Calculated properties

CsLi2(OH)3 (P21/m) by DFT-r2SCAN → C46 2.5 GPa